compound & space group & system & theory & result \\
\hline
ZrS$_2$ & C2/m & neutral Zr-site vacancy (site 1 of 2), 36-atom supercell, S-rich conditions & r2SCAN+D3(BJ) & defect formation energy 3.22 eV \\
RbAgBr$_3$ & I4/m & - & PBEsol & energy of formation -1.03 eV per atom \\
Ti$_3$TaRu$_3$Co & P4mm & neutral Ti-site vacancy (site 1 of 3), 32-atom cell, μ$_i$ = μ$_i$(pure element) & SevenNet-l3i5 (machine-learned potential) & defect formation energy 2.58 eV \\
(110) Ti$_2$V$_2$GaS$_8$ surface & Imm2 & d$_{slab}$ = 4.8 Å & HISS & ionization potential 6.46 eV \\
Pt$_2$Sn$_3$ & P6$_3$/mmc & Sc replacing Sn (10-fold site), Sc doping level: 4.17% & LDA & density of states within about 0.4 eV of the Fermi level 0.341 states/eV per atom \\
PtSSe & - & atomically thin sheet & r2SCAN & electron affinity 4.50 eV \\
CaTi$_2$O$_4$ & Cmcm & Ba replacing Ca, Ba doping level: 25% & LDA & density of states within about 0.4 eV of the Fermi level 0.442 states/eV per atom \\
(110) half-Heusler TiIrAs surface & - & d$_{slab}$ = 8.3 Å & HSE06 & electron affinity 3.97 eV \\